Calculated properties

## Hg2 S4 Se1 Zn3 (space group I-4m2), neutral native zinc interstitial (Zn_{i}), relative to the pure elements, supercell of 30 atoms
HSE06 results
defect formation energy: 1.90 eV

## In2TeS5 (space group P1)
TASK results
remark: doubtful
hole mass (harmonic mean over directions): 3.284 m_e

## Pd8 Pt1(001) (space group I4/mmm), t_film = 5.8 Å
PBEsol results
work function: 5.30 eV

## As3 Ge1 Ni4 Y2 (space group P-4m2), neutral antisite nickel on the arsenic sublattice (Ni_{As}) (4-fold site), supercell of 30 atoms
r2SCAN results
mean outward shift of the defect site's first shell of neighbours: 0.064 Å
largest shift of a host atom: 0.193 Å

## Ga2 In3 N8 Sc3 (space group C2/m), carbon replacing nitrogen (C_{N}) (site 5 of 5), site fraction 1/24
PBEsol results
net spin moment of the cell: 1 μB
largest spin moment on one atom: 0.377 μB

## Zr3Mn2Zn (space group P4/mmm), (110) surface, 4.5 Å film
r2SCAN+SOC results
net moment: 0.48 μB per atom

## Al3 Ru5 Ti2 (space group P-1), iron replacing aluminum (Fe_{Al}) (site 1 of 2), site fraction 1/9
PBEsol results
density of states within about 0.4 eV of the Fermi level: 0.596 states/eV per atom
spin polarisation near the Fermi level: 0.82 %
net spin moment of the cell: 2.799 μB
largest spin moment on one atom: 2.502 μB

## Al2 As1 P1 (space group R3), zinc replacing aluminum (Zn_{Al}) (site 3 of 4), site fraction 1/16
r2SCAN results
substitution energy: 1.11 eV

## dicopper tin trisulfide(010) (space group Imm2), t_film = 22.8 Å
PBEsol results
density of states within about 0.2 eV of the Fermi level: 0.060 states/eV per atom

## Hf2 Mg1 Ni9 (space group P4/mmm), zirconium replacing hafnium (Zr_{Hf}), site fraction 1/8
SCAN+rVV10 results
density of states within about 0.4 eV of the Fermi level: 0.576 states/eV per atom
spin polarisation near the Fermi level: -36.62 %
net spin moment of the cell: 5.055 μB
largest spin moment on one atom: 0.552 μB

## Ir1 La2 Ni4 Sb3 (space group P-4m2), neutral missing nickel atom (V_{Ni}) (site 1 of 3), relative to the pure elements, supercell of 30 atoms
PBEsol results
defect formation energy: 0.38 eV

## As1 In4 P2 Sb1 (space group P-4m2), neutral antisite arsenic on the phosphorus sublattice (As_{P}), supercell of 32 atoms
HSE06 results
mean outward shift of the defect site's first shell of neighbours: 0.060 Å
largest shift of a host atom: 0.066 Å

## Cr1 O4 Sc1 (space group I41/amd)
r2SCAN results
lattice constant a: 6.768 Å
lattice constant c: 6.069 Å
density: 3.845 g/cm³
mean distance to the nearest neighbour: 1.762 Å
shortest distance between two atoms: 1.687 Å

## Al1 Cd1 Sb1 Se1(11-20) (space group R3m), t_film = 19.5 Å
mBEEF results
ionization potential: 5.54 eV

## Mg1 Sc2 Zn1 (space group Fm-3m)
PBEsol results
density of states within about 0.2 eV of the Fermi level: 1.035 states/eV per atom
mean Fermi velocity: 2.473 10⁵ m/s
shear modulus (Hill average): 37.93 GPa
Young's modulus (Hill average): 95.15 GPa
elastic constant C11: 88.07 GPa
elastic constant C12: 52.76 GPa

## As1 In3 N1 Sb1 (space group Imm2), cadmium replacing indium (Cd_{In}) (site 1 of 3), site fraction 1/15
r2SCAN+SOC results
remark: doubtful: it includes the strain energy of another functional's geometry
substitution energy: 0.01 eV

## Rh4 Sn3 Sr2 Zn1 (space group P-4m2)
PET-OMat-S (machine-learned potential) results
bulk modulus: 89 GPa

## Al6 Cu2 Ru1 W1 (space group Amm2)
PBEsol results
density of states within about 0.2 eV of the Fermi level: 0.448 states/eV per atom
shear modulus (Hill average): 54.41 GPa
Young's modulus (Hill average): 145.2 GPa
Poisson's ratio (Hill average): 0.335
longitudinal speed of sound in a polycrystal: 5.663 km/s
transverse speed of sound in a polycrystal: 2.823 km/s

## Ag1 O2 Rb1(100) (space group C2/c), t_film = 13.1 Å
vdW-DF-C09 results
calculated band gap: 0.70 eV

## In1 N6 Sc5 (space group Pmmm)
PBEsol results
calculated widest gap near the Fermi level: 0.364 eV
calculated gap between filled and empty levels: 0.364 eV

## Ba2LuSbO6 (space group Fm-3m), neutral Sb-on-Lu antisite, 40-atom cell
HSE06 results
calculated widest gap near the Fermi level: 3.283 eV
calculated gap between filled and empty levels: 3.283 eV

## Ge8 Si1 Sn7 (space group Cm)
HSEsol results
density of states within about 0.4 eV of the Fermi level: 0.080 states/eV per atom

## I6 Li2 Te1, two-dimensional crystal
HSE06 results
electron affinity: 4.04 eV

## Bi2 Ga3 Sb1 Se6 Te3 (space group P31m)
r2SCAN+D3(BJ) results
density of states within about 0.4 eV of the Fermi level: 0.089 states/eV per atom